First-principles data

With HISS, we obtain for an interfacial As-vacancy–2H complex at the Al2O3/In0.5Ga0.5As(001) interface with As termination (d = 1.1 Å into In0.5Ga0.5As, interface 1: upper As-term. In0.5Ga0.5As(001)/Al2O3) (remark: one site in one model; a metastable level in HSE06; the passivant doesn't stay bonded at the defect; its depth differs with its charge; the same calculation in HSE06 missed its lab check) a transition level above valence band of In0.5Ga0.5As (+5/+4) of 0.29 eV and a transition level above valence band of In0.5Ga0.5As (+3/+2) of 0.54 eV.
With r²SCAN, we obtain for gallium vacancy in the vicinity of the interface between a pseudomorphic In0.5Ga0.5As layer and InP(001) (5.2 Å from the interface 1 plane, in In0.5Ga0.5As, coordinated to 4 As) (remark: one site in one model; a metastable level in HSE06; the defect moves or rebonds away from this site; a broken-symmetry spin state; the same calculation in HSE06 missed its lab check) a transition level above valence band of In0.5Ga0.5As (0/-1) of 0.16 eV.